formula  space group  theory  remark  theoretical density [g cm⁻³]  experimental value
HfZrPdCu  Amm2  r2SCAN  -  10.1  -
orthorhombic CrNi₂Pt₃  Cmmm, orthorhombic  r2SCAN  -  15.5  -
hexagonal PuNi₅  P6/mmm, hexagonal  r2SCAN  -  11.2  density = 10.8 g/cm³ (CaZn5 type, X-ray)
hexagonal KMo₃S₃  P6₃/m, hexagonal  r2SCAN  -  4.68  -
orthorhombic Fe₅Al₃  Cmmm, orthorhombic  r2SCAN  elastically unstable  5.96  -
Ag2VF6  P42/mnm  r2SCAN+U  -  4.65  -
tetragonal SrAu₂In₆  P4/mmm, tetragonal  r2SCAN  elastically unstable  8.52  -
tetragonal Sc₃AuC  I4/mcm, tetragonal  r2SCAN  -  6.40  -
cubic GaTa₄Te₄S₄  F-43m, cubic  r2SCAN+rVV10  -  7.49  -
monoclinic PtAu(SO₄)₂  C2/m, monoclinic  r2SCAN  -  5.47  -
monoclinic Fe₃NiPt₂  C2/m, monoclinic  r2SCAN  -  12.9  -
tetragonal Ti₅AuAl₂  I4/mmm, tetragonal  r2SCAN  -  6.14  -
Al(OH)2Cl·2H2O  C2/c  r2SCAN+rVV10  -  1.81  -
tetragonal NiPd₉Sn₂  P4/mmm, tetragonal  r2SCAN  -  11.2  -
Ca3Pd8Ga  R3m  r2SCAN  -  7.84  -
orthorhombic SrYAuSe₂S  Cmcm, orthorhombic  r2SCAN  -  6.40  -